CH₂N* → HCN* + H* on Si-terminated Mo₃Si(110) with 17.7 Si/nm² preadsorbed, 1.35 nm² cell by rev-vdW-DF2 (remark: this method missed its lab check on clean surfaces' barriers; the surface itself rearranges; the layer rearranges into a lower form than its reference; the search may have missed a lower arrangement of the layer) => reverse activation barrier from the separately adsorbed products 1.01 eV
the reaction SiH2I2* → SiHI2* + H* on Si-terminated IrSi(011) (axes b < a < c) precovered with 4.4 PF3 per nm², 1.57 nm² cell by r2SCAN+rVV10//rev-vdW-DF2 (remark: the same calculation in rev-vdW-DF2 missed its lab check on clean surfaces' barriers; an adsorbed state may be short-lived; the barrier may be too low, as DFT didn't follow the whole path) => reverse activation barrier from the separately adsorbed products 1.59 eV
reaction Ru(Me-amd)2(CO)2* → Ru(Me-amd)(CO)2* + Me-amd* on Ru(10-15) precovered with 17.7 Si per nm², 1.69 nm² cell, Me-amd: N,N'-dimethylacetamidinate by rev-vdW-DF2 (remark: this method missed its lab check on clean surfaces' barriers; the surface itself rearranges; the layer rearranges into a lower form than its reference; the layer is metastable; DFT didn't follow the whole path) => reverse activation barrier from the separately adsorbed products 3.01 eV
CH₃OH* → CH₂OH* + H* on Mo(110) already carrying 4.5 × 10¹⁴ N(CH₃)₂/cm², 1.12 nm² cell by RPBE//rev-vdW-DF2 (remark: the layer rearranges into a higher form than its reference, and a lower one may exist) => reverse activation barrier from the separately adsorbed products 0.64 eV, energy of the transition state relative to the gas-phase reactant 1.28 eV
elementary step SiH₃Cl(ads) → SiH₂Cl(ads) + H(ads) on NiSi(111) terminated by both Ni and Si, at a 1-dimethylamino-2-propoxide precoverage of 1.9 nm⁻², 1.54 nm² cell, dmap: 1-dimethylamino-2-propoxide by RPBE//rev-vdW-DF2 (remark: the layer rearranges into a lower form than its reference; the layer has a lower arrangement that the search missed) => reverse activation barrier from the separately adsorbed products 1.27 eV